Calculated properties

Compound & Symmetry & Method & Formation energy [eV/atom] \\
\hline
Zr2AgAl & I4/mmm, No. 139 & r2SCAN meta-GGA & -0.24 \\
ThCo2Si2 & I4/mmm & r2SCAN meta-GGA & -0.74 \\
Pt2IrO6 & C2/m, No. 12 & r2SCAN+rVV10 & -0.61 \\
Sc2ZrRh4Zn & R-3m, No. 166 & r2SCAN meta-GGA & -0.93 \\
Sr3In2Ge & Cmcm, No. 63 & r2SCAN meta-GGA & -0.62 \\
Zr3Au2Al7 & R-3m, No. 166 & r2SCAN meta-GGA & -0.54 \\
RhPtSn2 & P-3m1, No. 164 & r2SCAN meta-GGA & -0.56 \\
Sc4PNS2 & P2/m & r2SCAN meta-GGA & -1.96 \\